1. amorphous In-Ga-Zn-O (In:Ga:Zn = 3:1:2), O atom (neighbours Ga at 1.82 Å (which has 4 O), Ga at 1.84 Å (4 O), In at 2.27 Å (6 O)), defect-free, quenched sample 4: r2SCAN ΔSCF (remark: not checked against measurements; a learned potential made the glass) XPS chemical shift ΔE$_b$ of the O 1s level relative to its mean in the defect-free film 0.54 eV
2. the reaction cyclo[CH2CH2CH2CHCHCH]* → chd* + H* on Cu(111), chd: 1,3-cyclohexadiene: harmonic transition-state theory on RPBE//rev-vdW-DF2 lg(k$_{fwd}$/s⁻¹) at 200 °C 4.8, lg(k$_{fwd}$/s⁻¹) at 300 °C 6.3, lg(k$_{fwd}$/s⁻¹) at 400 °C 7.4, 300 °C reverse rate constant per site at unit coverages, log10(k/s⁻¹) 6.6